Compound & Space group & Case & Theory & Remark & Vacuum work function [eV] \\
\hline
Ru3Ga2Al & Cmmm & (1 0 0) surface, 8.4-Å-thick slab & r2SCAN+SOC & - & 4.73 \\
IrB & Pnma & (0 0 1) surface, 8.1-Å-thick slab & r2SCAN & - & 4.99 \\
TiIr3 & P63/mmc & (10-11) surface, 9.6-Å-thick slab & r2SCAN & - & 4.69 \\
PdNiCu4 & - & (110) film, about 9 Å thick & r2SCAN & - & 4.79 \\
SrPdSi & P213 & (0 0 1) surface, 9.7-Å-thick slab & LDA & - & 3.53 \\
ZrSnS2Te2 & Pm & 2D sheet, 2-layer & rVV10 & doubtful & 5.66 \\
La4YGa5 & P4/mmm & (1 0 1) surface, 3.6-Å-thick slab & r2SCAN & - & 3.05 \\
Ba3Au & - & (11-20) film, about 14 Å thick, with Cu for the outermost Au & PBEsol & - & 2.46 \\
AgCd & Pm-3m & (1 1 0) surface, 11.7-Å-thick slab & LDA & doubtful: the cells may differ in a second way, such as a distortion that only some of them made, so their differences needn't come from the stated change & 4.81 \\
Zr6C3O2 & C2/m & (1 1 0) surface, 4.7-Å-thick slab & HSE06 & - & 3.27 \\
GaAl3N3Sb & - & v_Sb^{0} in a sheet, 32-atom simulation cell & LDA & doubtful & 4.65 \\
WMo2Co2 & I4mm & (1 1 0) surface, 4.4-Å-thick slab & mBEEF & doubtful & 4.86 \\
TaMo3 & Fm-3m & (1 1 0) surface, 13.4-Å-thick slab & r2SCAN & - & 4.52 \\
Au2Cu & - & thin film exposing the (001) face, approximately 11 Å thick & PBEsol & doubtful & 5.12 \\
Y2ScZn & P4mm & (110) surface, 9.7 Å film & PBEsol & - & 3.17 \\
Y8IrZn2 & C2/m & (1 1 0) surface, 14.5-Å-thick slab & PBEsol & - & 3.12 \\